Computed values

Task: estimate the r²SCAN result for a (001)-oriented Rh3Te4 surface (space group C2/m) (terminated by a half-occupied layer of Rh over Te).
Answer: mean specific surface energy 0.73 J/m2 and mean direction-averaged surface stress (tensile positive) 1.3 N/m

Task: estimate the r²SCAN result for the (111) surface of B2 ScAl (space group Pm-3m) (ending in Al over Sc and, on the other side, ending in Sc over Al).
Answer: mean specific surface energy 1.67 J/m2 and mean direction-averaged surface stress (tensile positive) 0.8 N/m

Task: estimate the r²SCAN result for a (001)-oriented CeCr2Si2C surface (space group P4/mmm) (terminated by Ce over Si and, on the other side, terminated by Si over Cr2C).
Answer: mean specific surface energy 1.71 J/m2 and mean direction-averaged surface stress (tensile positive) 0.6 N/m

Task: estimate the r²SCAN result for a (010)-oriented Sc7Ge2Te2 surface (space group Imm2) (terminated by Sc over Sc and Sc and, on the other side, terminated by ScTe2 over Sc).
Answer: mean specific surface energy 0.82 J/m2 and mean direction-averaged surface stress (tensile positive) 0.9 N/m

Q: What does r²SCAN give for a (10-10)-oriented ZrNb3Sn2C2 surface (space group P3m1) (terminated by Sn (out of ZrNbSn) over 2 Nb (out of Nb2Sn) and 2 C and, on the other side, terminated by Sn (out of Nb2Sn) over ZrNb (out of ZrNbSn) and 2 C)?
A: The mean specific surface energy is 1.63 J/m2 and the mean direction-averaged surface stress (tensile positive) is 2.3 N/m.

Q: What does r²SCAN give for a (001)-oriented Cu10Hg3Zn2Sn5S20 surface (space group C2) (terminated by Hg over S, Cu, S, Sn and S and, on the other side, terminated by S over Cu, S, Sn, S, Cu, S, Hg, S, Cu and S)?
A: The mean specific surface energy is 0.54 J/m2 and the mean direction-averaged surface stress (tensile positive) is 0.9 N/m.

Task: estimate the r2SCAN+rVV10 result for a (001)-oriented ordered Sb2Se2.625S0.375 surface (space group P-1) (terminated by 3 Se over S and 4 Sb and, on the other side, terminated by 4 Se over 4 Sb).
Answer: mean specific surface energy 0.21 J/m2 and mean direction-averaged surface stress (tensile positive) 0.2 N/m

Task: estimate the r²SCAN result for the (100) surface of antiperovskite Mn3AgN (space group Pm-3m) (ending in MnAg over Mn2N and, on the other side, ending in Mn2N over MnAg).
Answer: mean specific surface energy 1.44 J/m2 and mean direction-averaged surface stress (tensile positive) 1.3 N/m

Q: What does r²SCAN give for a (101)-oriented TaVW surface (space group Imma) (terminated by a half-occupied layer of Ta over V and, on the other side, terminated by a half-occupied layer of Ta over VW2)?
A: The mean specific surface energy is 3.60 J/m2 and the mean direction-averaged surface stress (tensile positive) is 2.3 N/m.

Task: estimate the r2SCAN+rVV10 result for the (101) surface of MgGa2SnAs4 (space group I-42m) (ending in Sn over As and, on the other side, ending in As over Ga, As and Mg).
Answer: mean specific surface energy 1.07 J/m2 and mean direction-averaged surface stress (tensile positive) 0.9 N/m

Q: What does r²SCAN give for the (100) surface of Y4PdGa12 (space group Im-3m) (ending in PdGa8 over Ga and, on the other side, ending in Ga over Y4Ga2)?
A: The mean specific surface energy is 1.18 J/m2 and the mean direction-averaged surface stress (tensile positive) is 0.9 N/m.

Task: estimate the r²SCAN result for a (101)-oriented NiCu2Zn5 surface (space group I4/mmm) (terminated by Zn over Zn and Cu and, on the other side, terminated by Zn over Cu, Zn and Ni).
Answer: mean specific surface energy 1.50 J/m2 and mean direction-averaged surface stress (tensile positive) 1.4 N/m

Q: What does r²SCAN give for a (110)-oriented Ca3CuIrO6 surface (space group C2/c) (terminated by CaO over O and, on the other side, terminated by O over Ca)?
A: The mean specific surface energy is 1.20 J/m2 and the mean direction-averaged surface stress (tensile positive) is 0.2 N/m.

Task: estimate the r²SCAN result for a (101)-oriented stannite Cu2HgSnS4 surface (terminated by Hg over S and, on the other side, terminated by S over Cu).
Answer: mean specific surface energy 0.55 J/m2 and mean direction-averaged surface stress (tensile positive) 0.8 N/m

Task: estimate the r²SCAN result for the (011) surface of TiRuSi (space group Ima2) (ending in 2 Ru over 2 Si and Ti and, on the other side, ending in Si over Ti2Ru2).
Answer: mean specific surface energy 2.69 J/m2 and mean direction-averaged surface stress (tensile positive) 2.5 N/m

Task: estimate the r²SCAN result for the (001) surface of TcAl6 (space group Cmcm) (ending in half a plane of Al over 2 Al and, on the other side, ending in half a plane of Al over TcAl2).
Answer: mean specific surface energy 1.52 J/m2 and mean direction-averaged surface stress (tensile positive) 1.7 N/m